{"formula": "Ta4VSi3", "sg": "I4/mcm", "case": "(411) surface", "xc": "DFT-r2SCAN", "surface energy [J m-2]": 2.64}